compound & symmetry & functional & IP [eV] \\
\hline
(100)-oriented CaCdBe(SO4)F4 surface & I-4m2, #119 & r2SCAN meta-GGA & 8.06 \\